Simulation summary

| crystal | case | method | remark | lattice thermal conductivity at 300 K (free paths limited by boundaries to 20 nm) [W/(m K)] | lattice thermal conductivity at 300 K (free paths limited by boundaries to 100 nm) [W/(m K)] | lattice thermal conductivity at 300 K (free paths limited by boundaries to 1000 nm) [W/(m K)] |
|---|---|---|---|---|---|---|
| β-carborundum | lead incorporated on the carbon sublattice (PbC), neutral, defect concentration 1 × 10²⁰ cm⁻³ | r²SCAN + T-matrix and Boltzmann transport | this method missed its lab check | 28.4 | 59.9 | 91.3 |